First-principles data

Within r2SCAN, V2CP MAX phase (without spin polarization) is found to have a compression modulus of 238 GPa.
Within r²SCAN+rVV10, PbSe [P4/m] is found to have a ΔE_f of -0.58 eV atom⁻¹. In experiments on PbSe (Fm-3m), the formation enthalpy is -98.5 kJ/mol (298.15 K, mean of electrochemical cell and calorimetry values).